DFT results

tetragonal MoW₄Nb₃ in P4/mmm, -3% [110] uniaxial strain | r²SCAN | mean density of states in a window of roughly ±0.2 eV centred on EF 0.449 states/eV per atom | total energy per atom referenced to zero strain 11.91 meV per atom | uniaxial tensile stress (negative in compression) -7.657 GPa
rhombohedral Mn₃VSe₆ in R3̄, biaxial ε∥ = +1.6%, (0001) plane | OFR2 | mean density of states in a window of roughly ±0.2 eV centred on EF 0.523 states/eV per atom | spin polarisation near the Fermi level 98.61 % | largest local magnetic moment (spin contribution) 4.064 Bohr magnetons